Simulation summary

PBEsol on r2SCAN geometries predicts that an extra Al atom in amorphous SiOₓ with x = 1.5 (Fermi level at mid-gap) (remark: not checked against measurements; the glass is a bond-switching model; no lower charge was tried) has a most stable charge state of 0.00 e.
r2SCAN+rVV10 on r2SCAN geometries predicts that Li_i in amorphous Si4O5N2 (EF at midgap) (remark: not checked against measurements; a learned potential made the glass) has a most stable charge state of 1 e.
r2SCAN meta-GGA gives Cs_i in amorphous SiO2 (EF at midgap) (remark: not checked against measurements; a learned potential made the glass) a most stable charge state of 1 e.
HSE06 on r2SCAN geometries gives Si-site Ga impurity at the basal 90° Shockley partial dislocation with C core in SiC (P63mc) (4H polytype, Burgers vector 1/3⟨1-100⟩, line along ⟨11-20⟩, glide plane (0001), core structure: glide set, with the double-period reconstruction, one defect per 12.3 Å of line) (remark: not checked against measurements) a lowest-formation-energy charge state in the dislocation core, EF at midgap of -1 e, a thermodynamically stable defect charge state in bulk, midgap Fermi level of -1 e, an ε(0/-1) − E_VBM,bulk at the core of 0.62 eV and a bulk defect level (0/-1) above Ev of 0.17 eV.
HSE06 on r2SCAN geometries gives Ni_Si at a Lomer edge dislocation in Si (Fd-3m) (Burgers vector 1/2⟨110⟩, line along ⟨110⟩, glide plane (001), core structure: 5/7 ring, one defect per 15.4 Å of line) (remark: not checked against measurements; the crystal between the cell's cores is strongly sheared) a lowest-formation-energy charge state in the dislocation core, EF at midgap of 0.00 e, a thermodynamically stable defect charge state in bulk, midgap Fermi level of -1 e, an ε(0/-1) − E_VBM,bulk at the core of 0.59 eV, a bulk defect level (+1/0) above Ev of 0.12 eV, a bulk defect level (0/-1) above Ev of 0.57 eV and a bulk defect level (-1/-2) above Ev of 1.09 eV.
DD-PBE0 on r2SCAN geometries gives an additional Mo atom in porous low-k organosilicate (SiCOH) containing two CH3 groups for every three Si (EF at midgap) (remark: not checked against measurements; the glass is a bond-switching model; a higher charge may be more stable) a most stable charge state of 1 e.
DD-PBE0 on r2SCAN geometries predicts that a single La interstitial in amorphous SiO2 containing one OH group for every six Si atoms (EF at midgap) (remark: not checked against measurements; the glass is a bond-switching model) has a most stable charge state of 1 e.
HSE06 on r2SCAN geometries predicts that Fe_Al at an a-type edge threading dislocation in AlN (P63mc) (Burgers vector 1/3⟨11-20⟩, line along [0001], glide plane (1-100), core structure: 4 ring, one defect per 10.0 Å of line) (remark: not checked against measurements) has a lowest-formation-energy charge state in the dislocation core, EF at midgap of -1 e, a thermodynamically stable defect charge state in bulk, midgap Fermi level of 0.00 e, an ε(+1/0) − E_VBM,bulk at the core of 0.97 eV, an ε(0/-1) − E_VBM,bulk at the core of 2.41 eV, a bulk defect level (+1/0) above Ev of 0.39 eV and a bulk defect level (0/-1) above Ev of 3.36 eV.
r2SCAN meta-GGA gives Sc interstitial in hydrogenated amorphous silicon carbonitride (a-SiCN:H, 39 at.% H) (EF at midgap) (remark: not checked against measurements; the glass is a bond-switching model) a most stable charge state of 1 e.
HSE06 on r2SCAN geometries gives Mg_i in amorphous MgSiO3 (EF at midgap) (remark: not checked against measurements; a learned potential made the glass) a most stable charge state of 2 e.
HSE06 on r2SCAN geometries predicts that an extra Zn atom in phosphosilicate glass with one P to eight Si (EF at midgap) (remark: not checked against measurements; the glass is a bond-switching model; no lower charge was tried) has a most stable charge state of 0.00 e.
HSE06 on r2SCAN geometries predicts that interstitial H at the As core of the 30° Shockley partial in GaAs (F-43m) (Burgers vector 1/6⟨112⟩, line along ⟨110⟩, glide plane (111), core structure: glide set, with its core atoms paired along the line, one defect per 16.0 Å of line) (remark: not checked against measurements) has a lowest-formation-energy charge state in the dislocation core, EF at midgap of -1 e, a thermodynamically stable defect charge state in bulk, midgap Fermi level of 1 e and a bulk defect level (+1/-1) above Ev of 0.91 eV.
HSE06 on r2SCAN geometries gives an extra Be atom in amorphous InGaZnO4 (Fermi level at mid-gap) (remark: not checked against measurements; a learned potential made the glass) a most stable charge state of 2 e.
PBEsol on r2SCAN geometries gives Ca_i in amorphous InGaZnO4 (EF at midgap) (remark: not checked against measurements; a learned potential made the glass) a most stable charge state of 2 e.
r2SCAN+rVV10 on r2SCAN geometries gives Zn_i in amorphous TiO2 (EF at midgap) (remark: not checked against measurements; a learned potential made the glass) a most stable charge state of 2 e.
r2SCAN meta-GGA gives an extra In atom in amorphous SiO2 of ordinary density, built by bond switching (Fermi level at mid-gap) (remark: not checked against measurements; the glass is a bond-switching model) a most stable charge state of 1 e.
HSE06 on r2SCAN geometries predicts that Pb_i in amorphous InGaZnO4 (EF at midgap) (remark: not checked against measurements; a learned potential made the glass) has a most stable charge state of 2 e.
PBEsol on r2SCAN geometries gives an extra Cd atom in amorphous SiO2 (Fermi level at mid-gap) (remark: not checked against measurements; a learned potential made the glass; no lower charge was tried) a most stable charge state of 0.00 e.
r2SCAN meta-GGA gives an extra K atom in porous organosilicate glass (SiCOH) with two methyl groups to three Si (Fermi level at mid-gap) (remark: not checked against measurements; the glass is a bond-switching model) a most stable charge state of 1 e.
r2SCAN meta-GGA predicts that Zn_i in amorphous AlN (EF at midgap) (remark: not checked against measurements; a learned potential made the glass; no lower charge was tried) has a most stable charge state of 0.00 e.
r2SCAN+rVV10 on r2SCAN geometries gives an extra Cu atom in amorphous MgAl2O4 (Fermi level at mid-gap) (remark: not checked against measurements; a learned potential made the glass) a most stable charge state of 1 e.
DD-PBE0 on r2SCAN geometries gives Ir_i in amorphous HfSiO4 (EF at midgap) (remark: not checked against measurements; a learned potential made the glass) a most stable charge state of 1 e.
r2SCAN meta-GGA gives Mo_i in amorphous Si2N2O (EF at midgap) (remark: not checked against measurements; a learned potential made the glass; no lower charge was tried; the guest binds to a flaw of the glass in some cells) a most stable charge state of 0.00 e.
r2SCAN meta-GGA predicts that Mg_i in amorphous InGaZnO4 (EF at midgap) (remark: not checked against measurements; a learned potential made the glass) has a most stable charge state of 2 e.
r2SCAN+rVV10 on r2SCAN geometries gives La_i in amorphous Si3N4 (EF at midgap) (remark: not checked against measurements; a learned potential made the glass; the guest binds to a flaw of the glass in some cells) a most stable charge state of 1 e.
PBEsol on r2SCAN geometries predicts that Cu_i in amorphous Si2N2O (EF at midgap) (remark: not checked against measurements; a learned potential made the glass; the guest binds to a flaw of the glass in some cells) has a most stable charge state of 1 e.
r2SCAN meta-GGA gives an extra Mo atom in hydrogenated amorphous silicon carbide (SiC:H) with 42% H (Fermi level at mid-gap) (remark: not checked against measurements; the glass is a bond-switching model; no lower charge was tried) a most stable charge state of 0.00 e.
r2SCAN meta-GGA predicts that Y_i in amorphous Al2O3 (EF at midgap) (remark: not checked against measurements; a learned potential made the glass) has a most stable charge state of 3 e.
PBEsol on r2SCAN geometries predicts that an extra cesium atom in fluorosilicate glass (SiOF) with F content of 7% (EF at midgap) (remark: not checked against measurements; the glass is a bond-switching model) has a most stable charge state of 1 e.
HSE06 on r2SCAN geometries gives interstitial K in Si-rich a-SiN:H (13 at.% H) (EF at midgap) (remark: not checked against measurements; the glass is a bond-switching model) a most stable charge state of 1 e.
HSE06 on r2SCAN geometries predicts that an additional calcium atom in an amorphous SiBCN matrix containing 8% hydrogen (EF at midgap) (remark: not checked against measurements; the glass is a bond-switching model; no lower charge was tried; the guest binds to a flaw of the glass in some cells) has a most stable charge state of 0.00 e.
DD-PBE0 on r2SCAN geometries gives Rb_i in amorphous InGaZnO4 (EF at midgap) (remark: not checked against measurements; a learned potential made the glass) a most stable charge state of 1 e.